copper diffusion along the (10-13)[1-210] symmetric tilt grain boundary in hexagonal close-packed ruthenium was studied in RPBE (remark: the same calculation in r2SCAN missed its lab check), where its migration energy of the substitutional copper–ruthenium vacancy complex along [1-210] equals 1.13 eV and its migration energy of the substitutional copper–ruthenium vacancy complex along [30-3-2] equals 2.79 eV.